DFT results

tetragonal IrCo<sub>3</sub>La<sub>2</sub>Si<sub>4</sub> (P-4m2, tetragonal), Ir-193 Moessbauer spectrometry | DFT (r2SCAN) | isomer shift at Ir nuclei with respect to a metallic Ir absorber: 0.55 mm/s